First-principles data

| formula | symmetry | case | expt. | method | result |
|---|---|---|---|---|---|
| Sc₃AlIn₂N₆ | C2/m, no. 12 | - | - | vdW-DF2 | ScInN₂–ScAlN₂ mixing energy (C2/m endmembers as reference) 15.45 meV per atom |
| RuNiAl3 | I4mm | (100) surface, 6.1 Å film | - | PBEsol | E_vac − EF 4.0 eV |
| Ba2TaSnO6 | P4/mmm | K substituting for Ba, 25% K | - | LDA | average DOS within approximately ±0.4 eV of the Fermi level 0.077 states/eV per atom |
| 1T-TaSe₂ | - | P-for-Se substitution, 25% P doping, -2.25% biaxial strain in the (0001) plane | - | rev-vdW-DF2 | average DOS within approximately ±0.4 eV of the Fermi level 0.432 states/eV per atom |
| AgInCl₄ | C2/m, no. 12 | - | - | LDA | effective mass of electrons 0.43 m_0 |
| BN | P-6m2, no. 187 | two-dimensional structure, layer count 3 | BN (cubic, F-43m): electron affinity = -0.3 eV | SCAN | electron affinity (EA) 1.1 eV |
| ferroelectric LiNbO₃ | - | Sn-for-Nb substitution, on 1 of 8 sublattice sites | - | PBEsol | maximum atom-resolved spin moment 0.112 Bohr magnetons |
| ordered ZnS₀.₅Se₀.₅ | P-4m2, no. 115 | neutral S vacancy defect, 32-atom supercell, referenced to the pure elements | - | PBEsol | E_form 3.8 eV |